Simulation summary

## YVO4 (space group I41/amd, #141), point defect Ru_V, 1-in-6 replacement
hybrid DFT (HSE06) results
remark: doubtful
theoretical widest gap near the Fermi level: 1.804 eV
experiment: undoped YVO4 (I41/amd): band gap = 3.8 eV

## Y2C3N6 (space group C2/m, #12), point defect Er_Y, 25% Er doping
DFT (PBEsol) results
net spin moment of the cell: 3 μB
largest spin moment on one atom: 2.808 μB

## CuIn4 (space group C2/m, #12), neutral point defect N_i, 30-atom simulation cell, In-rich chemical potentials
r²SCAN+rVV10 results
remark: doubtful: it includes the strain energy of another functional's geometry
formation energy: 0.89 eV

## HfTi6Sn4 (space group R-3m, #166), neutral point defect Ti_Hf, 44-atom simulation cell
r²SCAN+SOC results
density of states within about 0.4 eV of the Fermi level: 0.964 states/eV per atom

## Ti3Se4 (space group P63/m, #176), point defect Cl_Se (4-fold site), 1-in-16 replacement
DFT (PBEsol) results
density of states within about 0.4 eV of the Fermi level: 0.581 states/eV per atom

## MnBi2S4 (space group I41/amd), Ge substituting for Bi, 1 in 8
rMS-RPBEl results
theoretical widest gap near the Fermi level: 0.992 eV
theoretical gap between filled and empty levels: 0.000 eV

## MgV2O6 (space group C2/m, #12)
hybrid DFT (HSE06) results
theoretical band gap: 4.13 eV

## ZrGa2Al3, (001) film, about 12 Å thick (on the ordered crystal's own axes)
DFT-LDA results
work function: 4.09 eV

## KCuCl2 (space group R-3m), (11-20) surface, 9.7 Å film
PBEsol+D3(BJ) results
ionization energy: 5.31 eV

## Sr4CaCdP2Bi2 (space group P4/mmm, #123)
DFT (PBEsol) results
elastic constant C44: 13.88 GPa
highest zone-centre vibration of the computed cell: 382.8 cm⁻¹
Poisson's ratio (Hill average): 0.247
longitudinal speed of sound in a polycrystal: 3.693 km/s
transverse speed of sound in a polycrystal: 2.140 km/s
elastic Debye temperature: 219.5 K

## Sn3GeS4Se4, nanosheet
DFT (PBEsol) results
electron affinity: 5.44 eV

## TiAgAl3 (space group R3m, #160), neutral point defect Vac_Ti, 35-atom simulation cell
DFT (PBEsol) results
density of states within about 0.4 eV of the Fermi level: 0.536 states/eV per atom

## Pd4CuAg (space group P-1, #2)
MVS results
density of states within about 0.4 eV of the Fermi level: 1.180 states/eV per atom

## Co2ZrSi2 (space group I4/mmm), Au substituting for Si, 1 in 10
DFT (r2SCAN) results
density of states within about 0.4 eV of the Fermi level: 0.539 states/eV per atom

## Ag2HfCl6 (space group P-31m, #162)
SevenNet-l3i5+D3(BJ) (machine-learned potential) results
shear modulus (Hill average): 3.64 GPa
Young's modulus (Hill average): 10.20 GPa
elastic constant C11: 32.98 GPa
elastic constant C12: 24.39 GPa
elastic constant C13: 7.69 GPa
elastic constant C33: 19.44 GPa

## Ti6Sn2O (space group P-3m1, #164), (0001) surface plane, 14.2 Å thick layer
DFT (PBEsol) results
work function: 4.38 eV

## Ca2MnBr6 (space group C2/m, #12), nanosheet, 1L
r²SCAN+rVV10 results
ionization energy: 6.82 eV

## MnRu5Al4 (space group P4/mmm, #123)
DFT-LDA results
magnetic moment: 0.22 μB per atom

## La2YLu3O9 (space group P3m1, #156)
hybrid DFT (HSE06) results
theoretical widest gap near the Fermi level: 5.413 eV
theoretical gap between filled and empty levels: 5.413 eV

## rhombohedral LaAlO3 (space group R-3c), Ru substituting for Al, 1 in 8
DFT (PBEsol) results
substitution energy: 6.73 eV

## Nb9Pd26Au (space group I4/mmm, #139)
r²SCAN+SOC results
density of states within about 0.4 eV of the Fermi level: 0.482 states/eV per atom

## Gd3CuO6 (space group P-1, #2), (110) surface plane, 8.8 Å thick layer
DFT (r2SCAN) results
remark: doubtful: the cells may differ in a second way, such as a distortion that only some of them made, so their differences needn't come from the stated change
surface energy: 0.97 J/m²

## Nb2VWC3 (space group R3m, #160), neutral point defect Nb_i, 28 atoms per supercell, pure elements as reference
DFT (r2SCAN) results
remark: doubtful: a label or description may not fit the structure that was computed
formation energy: 4.23 eV

## BaSr2Pd (space group Cmcm, #63), point defect Na_Sr, 1-in-12 replacement
DFT (PBEsol) results
density of states within about 0.4 eV of the Fermi level: 0.673 states/eV per atom